Computed values

At the r2SCAN+rVV10 level, Ce-alloyed polar Pca2₁ Hf₀.₅Zr₀.₅O₂ with Ce on 6.25% of cation sites (polar-phase (111) in-plane lattice, ε_∥ = 0%, this phase in its lowest-energy epitaxial orientation, single quasirandom Hf₁₅Zr₁₅Ce₂O₆₄ supercell) shows an average effective coordination number of Ce of 6.7, a mean Ce bond length of 2.264 Å, an average effective coordination number of Hf of 6.8, a mean Hf bond length of 2.136 Å, an average effective coordination number of Zr of 6.7 and a mean Zr bond length of 2.148 Å.
At the r2SCAN+rVV10 level, the etch step *CuCl + *Cl → CuCl2(g) (the Cu is an adatom, and takes Cl from the terrace) on Cu(111) with 4.6 Cl/nm² on the terrace (A = 0.88 nm² per surface cell) (remark: not checked against measurements; the open-shell product is less sure) shows a ΔE_rxn (to separated products) of 3.15 eV and a product desorption energy of 3.47 eV.
According to RPBE//r2SCAN+rVV10, the reaction La* + NbF5(g) → [1 Nb in La's place, with 2 F adsorbed]* + LaF3(g) at a top La atom (originally bonded to 6 O) on clean (0001) face of hexagonal-phase La₂O₃ (A = 1.20 nm² per surface cell) (remark: not checked against measurements) has a reaction energy for the conversion step of -2.02 eV.
According to PBEsol ΔSCF on HSE06 geometries, a Ge atom (bonded to 3 Si at 2.38 to 2.40 Å and 1 Ge at 2.44 Å; 6.6 Å into the Si0.75Ge0.25 from the interface) in a stack of nitrided SiO2 on Si0.75Ge0.25(110) strained to Si (remark: atoms' shifts narrowly missed their lab check; one small model of the interface) has a Ge 2p chemical shift from the average binding energy in the bulk-like region of the Si₀.₇₅Ge₀.₂₅ of 0.03 eV, an initial-state Ge 2p CLS (vs. Si₀.₇₅Ge₀.₂₅ interior average) of 0.03 eV and a Ge 2p final-state shift vs. the mean BE inside the Si₀.₇₅Ge₀.₂₅ layer of 0.00 eV.
According to binary-encounter-Bethe (BEB) theory on Hartree-Fock orbitals with an ωB97M-V threshold, gaseous RhOF2 (name: difluorooxorhodium) (remark: not checked against measurements; Hartree-Fock's electronic state may differ from DFT's) has a total electron-impact ionization cross section Q_ion(12 eV) of 0.0153 Å², a total electron-impact ionization cross section Q_ion(15 eV) of 0.188 Å², a total electron-impact ionization cross section Q_ion(20 eV) of 1.03 Å², a total electron-impact ionization cross section Q_ion(30 eV) of 3.22 Å², a total electron-impact ionization cross section Q_ion(50 eV) of 5.57 Å² and a total electron-impact ionization cross section Q_ion(70 eV) of 6.55 Å².
According to r2SCAN, an In atom (bonded to 6 O; 3.83 Å from the defect) at interstitial H (charge -1; as H on metal; nearest metals Zn at 1.6 Å, Ga at 2.0 Å, Zn at 3.0 Å, Zn at 3.1 Å and In at 3.2 Å) in a-InGaZnO₄ at a low density of 5.53 g/cm³ (remark: not checked against measurements; a learned potential made the glass; usually not the lowest form at this charge; without the cell's charged background, about 0.2 eV higher per unit of positive charge; with the core hole its sign may differ) has a ΔE_B(In 1s, initial state) with respect to the pristine-film In average of -0.30 eV and an In 1s binding energy shift in the initial-state approximation, relative to the same atom without the defect of -0.08 eV.
According to RPBE//rev-vdW-DF2, scission of surface-bound SiF₃N(CH₃)₂ into surface-bound N(CH₃)₂ and SiF₃ on the Ni/Si termination of NiSi(111) has a transition-state energy relative to the gas-phase reactant of 0.69 eV.
At the HSE06 level, B on Si's site next to C on Si's site in beta-Si3N4 (space group P63/m) (charge +1, spin 1, about Cs symmetry, nucleus: N with 3 Si at 1.70 to 1.73 Å, 2.59 Å from the atom with the most spin) shows a p-projected spin magnetization within the atom's PAW sphere of 0.057 electrons.
At the RPBE//r2SCAN+rVV10 level, the ligand transfer F* + Hhfac → hfac* + HF, which hands hfac to a top Hf atom (originally bonded to 6 F) on HfF4(-111) (1.78 nm² cell) (remark: r2SCAN+rVV10 missed its lab check on barriers) shows a ΔE‡ relative to the adsorbed state of 0.35 eV, a transition-state energy vs. reactants at infinite separation of 0.91 eV, an activation energy of the reverse reaction, measured from the adsorbed products of 0.51 eV and an overall energy barrier, desorption included (largest energy rise from any state to any later state) of 0.91 eV.
At the r2SCAN+rVV10 level, Ti_3 on TiN(111) with the next N plane completely substituted by O (minimum-energy configuration found, non-reacted with the surface) (remark: this method missed its lab check; its magnetic state differs between methods; an idealized termination) shows a per-atom dissociation energy of the supported cluster into isolated adatoms of -0.61 eV, an E_detach (one atom to an isolated adatom) of -0.87 eV, an energy per atom above the bulk-metal reference of 0.23 eV and an E_b = (E_slab + n E_atom − E_cluster/slab)/n of 4.64 eV.
At the r2SCAN+rVV10 level, the reaction Si-N + HF → Si-F + H-N of one molecule with one Si-N bond in Si₄₆N₃₂C₂₆H₂₈ model of a-SiCN:H at 21 at% H (at one 1.79 Å bond picked for a low product, with the attacked Si bonded to 1 H and 3 N, and the leaving N to 3 Si at angles of 89° and 120° to the bond, with the molecule beside it, before it reacts) (remark: the glass is a bond-switching model) shows a separation between the Si under attack and the departing N of 1.79 Å, a distance from the molecule-derived F to the attacked Si site of 3.63 Å, a distance between the attacking molecule's fluorine and the transferring hydrogen of 0.97 Å and a N(leaving)–H(transferred) distance of 4.13 Å.
At the r2SCAN+rVV10 level, t-phase ZrO₂ (space group P42/nmc) with 6.25 cation% Ti (polar-phase (111) in-plane lattice, ε_∥ = -1%, this phase in its lowest-energy epitaxial orientation, single quasirandom Zr₃₀Ti₂O₆₄ supercell) (remark: not checked against measurements) shows an average high-frequency dielectric constant ε_∞ of 5.15.